Sn5CdTe6 (No. 12) by PET-MAD-S 1.6 (machine-learned potential) => B0 39 GPa
CaInF6 (No. 225) by PET-MAD-S 1.6 (machine-learned potential) => B0 56 GPa
TaAlN2 (No. 156) by PET-OMat-S (machine-learned potential) => B0 217 GPa
MgAuBiTe3 (No. 11) by SevenNet-0 (machine-learned potential) => B0 26 GPa
Ca4GeS5 (I4) by PET-OMat-S (machine-learned potential) => B0 54 GPa
Ba2Sr2SeTe3 (No. 65) by PBEsol+D3(BJ) => B0 39 GPa
Li4SnPbS4Se2 (Cm) by PET-OMAD-S (machine-learned potential) => B0 30 GPa
Ca6NiAs2 (No. 189) by PET-OMat-S (machine-learned potential) => B0 38 GPa
NaTl3Br4 (No. 65) by WC => B0 21 GPa
Au4Mg2SiGeS6Se2 (No. 8) by PET-MAD-S 1.6 (machine-learned potential) => B0 42 GPa
MoPd3Se8 (No. 148) by SevenNet-l3i5 (machine-learned potential) => B0 87 GPa
Ti4CO3 (No. 221) by PBEsol => B0 255 GPa
Fe10Ga5Sn (Immm) by SevenNet-l3i5 (machine-learned potential) => B0 132 GPa
Sr2Bi2O2S3 (No. 12) by PBEsol => B0 50 GPa
Ag2TlAlS4 (No. 82) by r²SCAN => B0 61 GPa
Zr6Ru2LiZn3 (No. 107) by PET-OMAD-S (machine-learned potential) => B0 116 GPa
Co3Ag2Cu2 (I4mm) by EAM (force field) => B0 133 GPa
RbKNaCuF6 (No. 216) by SevenNet-l3i5 (machine-learned potential) => B0 44 GPa
Fe2CoNi5 (No. 65) by PBEsol => B0 229 GPa
Cd2HgO3 (R-3m) by MACE-MPA-0 (machine-learned potential) => B0 92 GPa
YHfPt4Ga2 (P-6m2) by PBEsol => B0 167 GPa
Pd2AgCu3 (No. 123) by PBEsol => B0 167 GPa
Mg2CoCu3O6 (No. 6) by PET-OMat-S (machine-learned potential) => B0 84 GPa
Zr3Ti3CoSe2 (No. 189) by HSEsol => B0 154 GPa
FeRhCo2 (No. 119) by PBEsol => B0 177 GPa
Rh4Ni (C2/m) by PET-OMat-S (machine-learned potential) => B0 232 GPa
Ba2Au3Zn4Ge (No. 115) by HSE06 => B0 58 GPa
LaYAu8Ag4 (No. 123) by PET-OMAD-S (machine-learned potential) => B0 113 GPa
Sc4Rh8Zn2InGe (No. 12) by PBEsol => B0 177 GPa
CsKMgSnS4 (No. 23) by PBEsol => B0 25 GPa
Ca6SnSiO2 (No. 139) by MACE-MPA-0 (machine-learned potential) => B0 58 GPa
Zr4N (No. 64) by PBEsol => B0 119 GPa